{"compound": "K2NiF4-type Sr2VO4 (001)", "system": "t_film = 12.6 Å", "method": "r2SCAN+rVV10", "remark": "doubtful: it includes the strain energy of another functional's geometry", "specific surface energy [J m⁻²]": 0.9}
{"compound": "rhombohedral Mg1 S4 Se1 Zn4 (11-20)", "space_group": "No. 160", "system": "t_film = 7.8 Å", "method": "PET-MAD-S 1.6+D3(BJ) (machine-learned potential)", "specific surface energy [J m⁻²]": 0.6}
{"compound": "orthorhombic Hf1 N1 Zr1 (010)", "space_group": "No. 65", "system": "t_film = 3.8 Å", "method": "PBE", "specific surface energy [J m⁻²]": 2.0}
{"compound": "argutite (GeO2)", "system": "(001)-oriented surface, t_film = 7.2 Å", "method": "revTPSS", "remark": "doubtful: it includes the strain energy of another functional's geometry", "specific surface energy [J m⁻²]": 2.2}
{"compound": "chalcopyrite-type ZnGeP2 (110)", "system": "t_film = 7.8 Å", "method": "PET-OMat-S+D3(BJ) (machine-learned potential)", "specific surface energy [J m⁻²]": 1.0}
{"compound": "orthorhombic S3 Sn1 Sr1 (010)", "space_group": "No. 62", "system": "t_film = 3.9 Å", "method": "PBEsol", "specific surface energy [J m⁻²]": 0.3}
{"compound": "trigonal Fe2 Mn1 (0001)", "space_group": "No. 164", "system": "t_film = 7.3 Å", "method": "SevenNet-l3i5 (machine-learned potential)", "specific surface energy [J m⁻²]": 2.0}
{"compound": "rhombohedral Ni1 Sb2 Sn1 (11-20)", "space_group": "No. 160", "system": "t_film = 6.3 Å", "method": "r²SCAN", "remark": "doubtful: it includes the strain energy of another functional's geometry", "specific surface energy [J m⁻²]": 0.4}
{"compound": "tetragonal Au2 Cu1 Sn1 (110)", "space_group": "No. 99", "system": "t_film = 5.0 Å", "method": "PBEsol", "specific surface energy [J m⁻²]": 0.7}
{"compound": "monoclinic Al1 B1 P2 (010)", "space_group": "No. 8", "system": "t_film = 5.0 Å", "method": "PBE", "remark": "doubtful: it includes the strain energy of another functional's geometry", "specific surface energy [J m⁻²]": 1.0}
{"compound": "ZB InP (110)", "system": "t_film = 4.2 Å", "method": "PBEsol", "specific surface energy [J m⁻²]": 0.6, "experiment": "surface energy 0.86 J/m² (single crystal, (110) face, indentation bend fracture)"}
{"compound": "AuIn2Sb2", "space_group": "P2/c", "system": "(001) surface, 11.4 Å film", "method": "PET-OMAD-S (machine-learned potential)", "specific surface energy [J m⁻²]": 0.5}
{"compound": "rock-salt PbS (110)", "system": "t_film = 12.5 Å", "method": "r2SCAN+rVV10", "remark": "doubtful: it includes the strain energy of another functional's geometry", "specific surface energy [J m⁻²]": 0.5}
{"compound": "HfNbW2C3", "space_group": "R3m", "system": "(11-20) surface, 4.7 Å film", "method": "PET-OMat-S (machine-learned potential)", "specific surface energy [J m⁻²]": 2.8}
{"compound": "ZrSi2", "space_group": "Cmcm", "system": "(001) surface, 5.5 Å film", "method": "LDA", "remark": "doubtful: it includes the strain energy of another functional's geometry", "specific surface energy [J m⁻²]": 1.9}
{"compound": "LiAlS2", "space_group": "P3m1", "system": "(11-20) surface, 5.6 Å film", "method": "PET-OMat-S (machine-learned potential)", "specific surface energy [J m⁻²]": 0.3}
{"compound": "trigonal Ga1 In1 P2 (11-20)", "space_group": "No. 156", "system": "t_film = 4.0 Å", "method": "PBEsol", "remark": "doubtful: it includes the strain energy of another functional's geometry", "specific surface energy [J m⁻²]": 0.6}
{"compound": "orthorhombic Cd1 O2 Zn1 (010)", "space_group": "No. 26", "system": "t_film = 12.1 Å", "method": "PBE", "specific surface energy [J m⁻²]": 0.7}
{"compound": "RhNiAl2", "space_group": "P4/mmm", "system": "(110) surface, 8.4 Å film", "method": "LDA", "remark": "doubtful: it includes the strain energy of another functional's geometry", "specific surface energy [J m⁻²]": 2.0}
{"compound": "PtIrGeSi", "space_group": "Pmn21", "system": "(100) surface, 7.2 Å film", "method": "PBEsol", "specific surface energy [J m⁻²]": 1.9}
{"compound": "rhombohedral F6 Rb1 Sb1 (11-20)", "space_group": "No. 148", "system": "t_film = 3.9 Å", "method": "r²SCAN", "specific surface energy [J m⁻²]": 0.1}
{"compound": "monoclinic Li1 Na1 Se4 Y2 (010)", "space_group": "No. 12", "system": "t_film = 6.1 Å", "method": "PBEsol", "specific surface energy [J m⁻²]": 0.9}
{"compound": "Sr2HfSiO6", "space_group": "Fm-3m", "system": "(110) surface, 10.9 Å film", "method": "r²SCAN", "specific surface energy [J m⁻²]": 2.6}
{"compound": "BeNi", "space_group": "Pm-3m", "system": "(110) surface, 11.0 Å film", "method": "WC", "remark": "doubtful: it includes the strain energy of another functional's geometry", "specific surface energy [J m⁻²]": 2.5}